* ruthenium (space group Fm-3m), under uniaxial tension along [210], all other stress components relaxed: r2SCAN meta-GGA volume change at 1% tensile strain 0.4 %, volume change at 2.5% tensile strain 1.1 %, volume change at 5% tensile strain 2.3 %